Simulation summary

PET-OMat-S+D3(BJ) (machine-learned potential) predicts that substitutional indium on the silicon site (site 1 of 2) in orthorhombic silicon diarsenide (1 out of 16) has a substitution energy of 0.59 eV.

DFT-r2SCAN gives substitutional titanium on the niobium site in Nb2Cr3Fe (space group R-3m, No. 166) (1 out of 8) a substitution energy of -0.15 eV.

DFT (LDA) gives In substituting for Mg in MgTi2Sn (space group P4/mmm) (1 in 8) (remark: doubtful: it includes the strain energy of another functional's geometry) a substitution energy of -0.38 eV.

BEEF-vdW gives substitutional mercury on the aluminum site (site 1 of 3) in Y2Au3Al4Sn (space group C222, No. 21) (1 out of 12) (remark: doubtful: it includes the strain energy of another functional's geometry) a substitution energy of 1.59 eV.

DFT-HSE06 gives substitutional copper on the silicon site in ditantalum silicide (Ta2Si) (space group I4/mcm, No. 140) (1 out of 8) a substitution energy of 1.57 eV.

DFT-HSE06 gives substitutional ruthenium on the manganese site in PtMn (space group P4/mmm, No. 123) (1 out of 16) (remark: doubtful: it includes the strain energy of another functional's geometry) a substitution energy of 1.92 eV.

MACE-MPA-0 (machine-learned potential) predicts that substitutional tungsten on the palladium site in cubic palladium diselenide (1 out of 8) has a substitution energy of 0.80 eV.

r2SCAN+SOC gives substitutional magnesium on the zinc site (site 2 of 2) in Hf2Zn3Ga (space group Fmmm, No. 69) (1 out of 18) (remark: doubtful: it includes the strain energy of another functional's geometry) a substitution energy of 0.96 eV.

DFT-r2SCAN gives substitutional copper on the platinum site (site 2 of 3) in platinum(II) sulfide (PtS) (space group P42/m, No. 84) (1 out of 16) a substitution energy of 0.74 eV.

optB88-vdW gives substitutional antimony on the phosphorus site in CsVP2S7 (space group C2, No. 5) (1 out of 6) (remark: doubtful: it includes the strain energy of another functional's geometry) a substitution energy of 0.81 eV.

r2SCAN+rVV10 gives O substituting for N in GaAlNP (space group P-4m2) (1 in 8) a substitution energy of -1.78 eV.

SevenNet-l3i5 (machine-learned potential) gives substitutional germanium on the silicon site in BaRh4Si4 (space group I4/m, No. 87) (1 out of 12) a substitution energy of 0.69 eV.

SG4 gives substitutional tin on the aluminum site (site 2 of 4) in BaCa3Al8 (space group Cm, No. 8) (1 out of 24) (remark: doubtful: it includes the strain energy of another functional's geometry) a substitution energy of -0.45 eV.

optB88-vdW predicts that Sb substituting for P (next to 3 Mo and 3 Ta) in TaNbMo4P6 (space group P-6m2) (1 in 18) (remark: doubtful: it includes the strain energy of another functional's geometry) has a substitution energy of 2.64 eV.

PET-OMat-S (machine-learned potential) gives substitutional silicon on the arsenic site (site 2 of 2) in In4P2AsSb (space group Cm, No. 8) (1 out of 4) a substitution energy of 1.27 eV.

DFT-r2SCAN gives S substituting for O (site 2 of 3) in BaWO4 (space group P21/m) (1 in 16) a substitution energy of 2.69 eV.

DFT (LDA) gives substitutional tin on the aluminum site (site 4 of 6) in GaAl3As4 (space group R3m, No. 160) (1 out of 18) (remark: doubtful: it includes the strain energy of another functional's geometry) a substitution energy of 1.88 eV.

DFT-r2SCAN predicts that substitutional gallium on the mercury site (site 3 of 4) in CdHg2Te3 (space group P3m1, No. 156) (1 out of 12) (remark: doubtful) has a substitution energy of 0.03 eV.

DFT-r2SCAN gives substitutional sulfur on the boron site (next to 1 B and 2 C) in YB2C (space group Pbam, No. 55) (1 out of 16) a substitution energy of 2.63 eV.

BEEF-vdW predicts that Cu substituting for Pt (site 3 of 4) in HfPt9Sn2 (space group P4/mmm) (1 in 36) (remark: doubtful: it includes the strain energy of another functional's geometry) has a substitution energy of 0.31 eV.

DFT-PBEsol gives substitutional vanadium on the manganese site (next to 4 Co and 4 Mn) in Mn2CoAl (space group F-43m, No. 216) (1 out of 16) (remark: doubtful) a substitution energy of -0.43 eV.

optB88-vdW gives substitutional iodine on the tellurium site (next to 5 Ba and 1 Ca) in Ba3CaTe4 (space group Cmmm, No. 65) (1 out of 16) a substitution energy of 0.19 eV.

DFT-PBEsol predicts that substitutional platinum on the silver site in Ru6IrAg (space group P4/mmm, No. 123) (1 out of 4) has a substitution energy of -2.05 eV.

SevenNet-l3i5 (machine-learned potential) predicts that substitutional sulfur on the tellurium site in nickel(II) telluride (NiTe) (space group R3m, No. 160) (1 out of 15) has a substitution energy of -0.08 eV.